Calculations on Al and Ba on each other's sites in Ba21Al40 [P31m] (charge: 0) with r²SCAN yield a formation energy of a close antisite pair of 1.52 eV.
With r²SCAN, we obtain for a pair of Ge_Si and Si_Ge antisite defects in orthorhombic ordered TiGe0.5Si1.5 [Pmmn] (charge: 0) a formation energy of a close antisite pair of -0.02 eV.
With r²SCAN, we obtain for a pair of B_Nb and Nb_B antisite defects in AlB2-type niobium diboride (charge: 0) a formation energy of a close antisite pair of 8.97 eV.
Calculations on Sb and Sn on each other's sites in SnSb2Te4 [R-3m] (charge: 0) with r2SCAN+rVV10 yield a formation energy of a close antisite pair of 0.19 eV.
With r2SCAN+rVV10, we obtain for S and Se on each other's sites in Sb4Se3S3 [P21/m] (charge: 0) a formation energy of a close antisite pair of 0.00 eV.
Calculations on Ge and Pt on each other's sites in SrPt4Ge12 [Im-3] (charge: 0) with r²SCAN yield a formation energy of a close antisite pair of 1.40 eV.
With r²SCAN, we obtain for a pair of La_Sc and Sc_La antisite defects in tetragonal LaSc5Zn4 [P4/mmm] (charge: 0) a formation energy of a close antisite pair of 0.09 eV.
Calculations on a pair of Ag_Hg and Hg_Ag antisite defects in tetragonal Ag2HgGeS4 [I-42m] (charge: 0) with r²SCAN yield a formation energy of a close antisite pair of 0.17 eV.
With r²SCAN, we obtain for a pair of S_Zn and Zn_S antisite defects in 54R-zinc sulphide (charge: 0) a formation energy of a close antisite pair of 7.08 eV.
With r²SCAN, we obtain for a pair of In_La and La_In antisite defects in orthorhombic lanthanum indate (charge: 0) a formation energy of a close antisite pair of 2.12 eV.
Calculations on a pair of Ir_W and W_Ir antisite defects in D019 WIr3 (charge: 0) with r²SCAN yield a formation energy of a close antisite pair of 1.57 eV.
Calculations on a pair of Pd_Si and Si_Pd antisite defects in MnP-type palladium monosilicide (charge: 0) with r²SCAN yield a formation energy of a close antisite pair of 1.82 eV.